Simulation summary

Calculations on the gas-phase silylation Cu(hfac)(vtms) + SiH4 → Cu(SiH3)(vtms) + Hhfac (Hhfac: hexafluoroacetylacetone (enol), hfac: hexafluoroacetylacetonate, vtms: vinyltrimethylsilane, SiC5H12) with transition-state theory with Eckart tunneling on r2SCAN-D4//ωB97X-D3(BJ) (remark: not checked against measurements) yield a base-10 logarithm of the limiting high-pressure rate constant k_∞ in cm³ molecule⁻¹ s⁻¹ at 100 °C of -29.9, a base-10 logarithm of the limiting high-pressure rate constant k_∞ in cm³ molecule⁻¹ s⁻¹ at 200 °C of -26.3, a base-10 logarithm of the limiting high-pressure rate constant k_∞ in cm³ molecule⁻¹ s⁻¹ at 300 °C of -23.9 and a base-10 logarithm of the limiting high-pressure rate constant k_∞ in cm³ molecule⁻¹ s⁻¹ at 400 °C of -22.3. Calculations on the gas-phase reaction HfCpCl3 + Si(NH2)(OSiH3)3 → Hf(NH2)CpCl2 + SiCl(OSiH3)3 (second reactant: a molecular model of an amino group on oxide; surface modeled: silicon oxynitride) with transition-state theory with Eckart tunneling on PW6B95-D3(BJ)//ωB97X-D3(BJ) (remark: not checked against measurements; another of the model's groups binds in the highest saddle, which may lie too low) yield a base-10 logarithm of the limiting high-pressure rate constant k_∞ in cm³ molecule⁻¹ s⁻¹ at 100 °C of -21.7, a base-10 logarithm of the limiting high-pressure rate constant k_∞ in cm³ molecule⁻¹ s⁻¹ at 200 °C of -21.2, a base-10 logarithm of the limiting high-pressure rate constant k_∞ in cm³ molecule⁻¹ s⁻¹ at 300 °C of -20.9 and a base-10 logarithm of the limiting high-pressure rate constant k_∞ in cm³ molecule⁻¹ s⁻¹ at 400 °C of -20.6. With transition-state theory with Eckart tunneling on PBE0-D3(BJ)//ωB97X-D3(BJ), we obtain for the gas-phase reaction MoH2Cp2 + cyclo[OSiH2OSiH2OSiH2OSiH2] → MoH(OSiH2OSiH2OSiH2OSiH3)Cp2 (second reactant: a molecular model of a siloxane ring of four Si; surface modeled: silica) (remark: not checked against measurements; part of the path wasn't followed, so the barrier may be higher) a base-10 logarithm of the limiting high-pressure rate constant k_∞ in cm³ molecule⁻¹ s⁻¹ at 100 °C of -42.7, a base-10 logarithm of the limiting high-pressure rate constant k_∞ in cm³ molecule⁻¹ s⁻¹ at 200 °C of -37.1, a base-10 logarithm of the limiting high-pressure rate constant k_∞ in cm³ molecule⁻¹ s⁻¹ at 300 °C of -33.4 and a base-10 logarithm of the limiting high-pressure rate constant k_∞ in cm³ molecule⁻¹ s⁻¹ at 400 °C of -30.8. Calculations on the gas-phase reaction HfCpCl3 + Si(OH)(CH3)(OSiH3)2 → Hf(OSi(CH3)(OSiH3)2)Cl3 + CpH (second reactant: a molecular model of a silanol beside a methyl; surface modeled: a low-k organosilicate) with transition-state theory with Eckart tunneling on r2SCAN-D4//ωB97X-D3(BJ) (remark: not checked against measurements; another of the model's groups binds in the highest saddle, which may lie too low) yield a base-10 logarithm of the limiting high-pressure rate constant k_∞ in cm³ molecule⁻¹ s⁻¹ at 100 °C of -23.4, a base-10 logarithm of the limiting high-pressure rate constant k_∞ in cm³ molecule⁻¹ s⁻¹ at 200 °C of -22.4, a base-10 logarithm of the limiting high-pressure rate constant k_∞ in cm³ molecule⁻¹ s⁻¹ at 300 °C of -21.6 and a base-10 logarithm of the limiting high-pressure rate constant k_∞ in cm³ molecule⁻¹ s⁻¹ at 400 °C of -21.1. Calculations on the gas-phase silylation reaction IrH(CO)4 + SiH4 → Ir(SiH3)(CO)4 + H2 with transition-state theory with Eckart tunneling on PW6B95-D3(BJ)//ωB97X-D3(BJ) (remark: not checked against measurements) yield a base-10 logarithm of the limiting high-pressure rate constant k_∞ in cm³ molecule⁻¹ s⁻¹ at 100 °C of -45.1, a base-10 logarithm of the limiting high-pressure rate constant k_∞ in cm³ molecule⁻¹ s⁻¹ at 200 °C of -38.4, a base-10 logarithm of the limiting high-pressure rate constant k_∞ in cm³ molecule⁻¹ s⁻¹ at 300 °C of -34.0 and a base-10 logarithm of the limiting high-pressure rate constant k_∞ in cm³ molecule⁻¹ s⁻¹ at 400 °C of -30.8. With transition-state theory with Eckart tunneling on r2SCAN-D4//ωB97X-D3(BJ), we obtain for the reaction of SiH3CH3 with HCl to form SiH3Cl and CH4 in the gas phase (remark: the same calculation in ωB97M-V missed its lab check on rates) a base-10 logarithm of the limiting high-pressure rate constant k_∞ in cm³ molecule⁻¹ s⁻¹ at 100 °C of -34.2, a base-10 logarithm of the limiting high-pressure rate constant k_∞ in cm³ molecule⁻¹ s⁻¹ at 200 °C of -29.6, a base-10 logarithm of the limiting high-pressure rate constant k_∞ in cm³ molecule⁻¹ s⁻¹ at 300 °C of -26.7 and a base-10 logarithm of the limiting high-pressure rate constant k_∞ in cm³ molecule⁻¹ s⁻¹ at 400 °C of -24.5. With transition-state theory with Eckart tunneling on r2SCAN-D4//ωB97X-D3(BJ), we obtain for the metathesis reaction B(CH3)3 + Si2H6 → BH(CH3)2 + CH3SiH2SiH3 in the gas phase (remark: not checked against measurements) a base-10 logarithm of the limiting high-pressure rate constant k_∞ in cm³ molecule⁻¹ s⁻¹ at 100 °C of -30.1, a base-10 logarithm of the limiting high-pressure rate constant k_∞ in cm³ molecule⁻¹ s⁻¹ at 200 °C of -26.9, a base-10 logarithm of the limiting high-pressure rate constant k_∞ in cm³ molecule⁻¹ s⁻¹ at 300 °C of -24.7 and a base-10 logarithm of the limiting high-pressure rate constant k_∞ in cm³ molecule⁻¹ s⁻¹ at 400 °C of -23.2. With transition-state theory with Eckart tunneling on r2SCAN-D4//ωB97X-D3(BJ), we obtain for the metathesis reaction SiH(CH3)3 + SiH2Cl2 → SiHCl(CH3)2 + SiH2ClCH3 in the gas phase (remark: not checked against measurements) a base-10 logarithm of the limiting high-pressure rate constant k_∞ in cm³ molecule⁻¹ s⁻¹ at 100 °C of -46.4, a base-10 logarithm of the limiting high-pressure rate constant k_∞ in cm³ molecule⁻¹ s⁻¹ at 200 °C of -39.8, a base-10 logarithm of the limiting high-pressure rate constant k_∞ in cm³ molecule⁻¹ s⁻¹ at 300 °C of -35.5 and a base-10 logarithm of the limiting high-pressure rate constant k_∞ in cm³ molecule⁻¹ s⁻¹ at 400 °C of -32.4. With transition-state theory with Eckart tunneling on r2SCAN-D4//ωB97X-D3(BJ), we obtain for the bimolecular gas-phase exchange reaction SiH3N(CH3)2 + Zn(C2H5)2 → SiH2(CH2CH3)(N(CH3)2) + ZnH(C2H5) (remark: not checked against measurements) a base-10 logarithm of the limiting high-pressure rate constant k_∞ in cm³ molecule⁻¹ s⁻¹ at 100 °C of -27.6, a base-10 logarithm of the limiting high-pressure rate constant k_∞ in cm³ molecule⁻¹ s⁻¹ at 200 °C of -25.2, a base-10 logarithm of the limiting high-pressure rate constant k_∞ in cm³ molecule⁻¹ s⁻¹ at 300 °C of -23.7 and a base-10 logarithm of the limiting high-pressure rate constant k_∞ in cm³ molecule⁻¹ s⁻¹ at 400 °C of -22.6. Calculations on the vapor-phase conversion of RhCl(CO)2 into RhH(CH3)Cl(CO)2 via CH4 oxidative addition with transition-state theory with Eckart tunneling on r2SCAN-D4//ωB97X-D3(BJ) (remark: the same calculation in ωB97M-V missed its lab check on rates; may be far slower at low pressure) yield a base-10 logarithm of the limiting high-pressure rate constant k_∞ in cm³ molecule⁻¹ s⁻¹ at 100 °C of -20.9, a base-10 logarithm of the limiting high-pressure rate constant k_∞ in cm³ molecule⁻¹ s⁻¹ at 200 °C of -19.2, a base-10 logarithm of the limiting high-pressure rate constant k_∞ in cm³ molecule⁻¹ s⁻¹ at 300 °C of -18.0 and a base-10 logarithm of the limiting high-pressure rate constant k_∞ in cm³ molecule⁻¹ s⁻¹ at 400 °C of -17.2. Calculations on the gas-phase oxidative addition Ir(C2H4)Cp + CH3OH → IrH(C2H4)(CH3O)Cp with transition-state theory with Eckart tunneling on PBE0-D3(BJ)//ωB97X-D3(BJ) (remark: the same calculation in ωB97M-V missed its lab check on rates; overstated, as the saddle lies below the reactants; may be far slower at low pressure) yield a base-10 logarithm of the limiting high-pressure rate constant k_∞ in cm³ molecule⁻¹ s⁻¹ at 100 °C of -14.1, a base-10 logarithm of the limiting high-pressure rate constant k_∞ in cm³ molecule⁻¹ s⁻¹ at 200 °C of -14.2, a base-10 logarithm of the limiting high-pressure rate constant k_∞ in cm³ molecule⁻¹ s⁻¹ at 300 °C of -14.3 and a base-10 logarithm of the limiting high-pressure rate constant k_∞ in cm³ molecule⁻¹ s⁻¹ at 400 °C of -14.3. With transition-state theory with Eckart tunneling on ωB97M-V//ωB97X-D3(BJ), we obtain for the gas-phase reaction MoOF4 + SiCl(OSiH3)3 → MoOClF3 + SiF(OSiH3)3 (second reactant: a molecular model of a chloride; surface modeled: silica) (remark: not checked against measurements) a base-10 logarithm of the limiting high-pressure rate constant k_∞ in cm³ molecule⁻¹ s⁻¹ at 100 °C of -25.0, a base-10 logarithm of the limiting high-pressure rate constant k_∞ in cm³ molecule⁻¹ s⁻¹ at 200 °C of -23.2, a base-10 logarithm of the limiting high-pressure rate constant k_∞ in cm³ molecule⁻¹ s⁻¹ at 300 °C of -22.0 and a base-10 logarithm of the limiting high-pressure rate constant k_∞ in cm³ molecule⁻¹ s⁻¹ at 400 °C of -21.1. Calculations on the gas-phase reaction H2O + cyclo[OSiH2OSiH2OSiH2] → HOSiH2OSiH2OSiH2OH (second reactant: a molecular model of a siloxane ring of three Si; surface modeled: silica) with transition-state theory with Eckart tunneling on r2SCAN-D4//ωB97X-D3(BJ) (remark: not checked against measurements) yield a base-10 logarithm of the limiting high-pressure rate constant k_∞ in cm³ molecule⁻¹ s⁻¹ at 100 °C of -26.7, a base-10 logarithm of the limiting high-pressure rate constant k_∞ in cm³ molecule⁻¹ s⁻¹ at 200 °C of -23.7, a base-10 logarithm of the limiting high-pressure rate constant k_∞ in cm³ molecule⁻¹ s⁻¹ at 300 °C of -21.8 and a base-10 logarithm of the limiting high-pressure rate constant k_∞ in cm³ molecule⁻¹ s⁻¹ at 400 °C of -20.4. With transition-state theory with Eckart tunneling on PW6B95-D3(BJ)//ωB97X-D3(BJ), we obtain for the gas-phase reaction SiCl(CH3)3 + SiH3OH → Si(CH3)3(OSiH3) + HCl (second reactant: a molecular model of a lone silanol, in its smallest model; surface modeled: silica) (remark: not checked against measurements) a base-10 logarithm of the limiting high-pressure rate constant k_∞ in cm³ molecule⁻¹ s⁻¹ at 100 °C of -29.6, a base-10 logarithm of the limiting high-pressure rate constant k_∞ in cm³ molecule⁻¹ s⁻¹ at 200 °C of -26.5, a base-10 logarithm of the limiting high-pressure rate constant k_∞ in cm³ molecule⁻¹ s⁻¹ at 300 °C of -24.5 and a base-10 logarithm of the limiting high-pressure rate constant k_∞ in cm³ molecule⁻¹ s⁻¹ at 400 °C of -23.0. With transition-state theory with Eckart tunneling on PW6B95-D3(BJ)//ωB97X-D3(BJ), we obtain for the gas-phase protolysis Cu(iPr-amd) + N2H4 → Cu(NH2NH) + HiPr-amd (HiPr-amd: N,N'-diisopropylacetamidine, iPr-amd: N,N'-diisopropylacetamidinate) (remark: the same calculation in ωB97M-V missed its lab check on rates; in ωB97M-V at 300 °C it's limited by the products' separation, so only an upper bound; overstated, as the saddle lies below the reactants; the pair may be trapped as a complex) a base-10 logarithm of the limiting high-pressure rate constant k_∞ in cm³ molecule⁻¹ s⁻¹ at 100 °C of -18.4, a base-10 logarithm of the limiting high-pressure rate constant k_∞ in cm³ molecule⁻¹ s⁻¹ at 200 °C of -16.2, a base-10 logarithm of the limiting high-pressure rate constant k_∞ in cm³ molecule⁻¹ s⁻¹ at 300 °C of -14.8 and a base-10 logarithm of the limiting high-pressure rate constant k_∞ in cm³ molecule⁻¹ s⁻¹ at 400 °C of -13.7. With transition-state theory with Eckart tunneling on PW6B95-D3(BJ)//ωB97X-D3(BJ), we obtain for the gas-phase oxidative addition Mo(CH2CHCH2)Cp(CO) + CH3CH2I → Mo(CH2CHCH2)(C2H5)CpI(CO) (remark: the same calculation in ωB97M-V missed its lab check on rates; may be far slower at low pressure; backside and radical paths weren't searched) a base-10 logarithm of the limiting high-pressure rate constant k_∞ in cm³ molecule⁻¹ s⁻¹ at 100 °C of -22.3, a base-10 logarithm of the limiting high-pressure rate constant k_∞ in cm³ molecule⁻¹ s⁻¹ at 200 °C of -20.9, a base-10 logarithm of the limiting high-pressure rate constant k_∞ in cm³ molecule⁻¹ s⁻¹ at 300 °C of -20.0 and a base-10 logarithm of the limiting high-pressure rate constant k_∞ in cm³ molecule⁻¹ s⁻¹ at 400 °C of -19.4.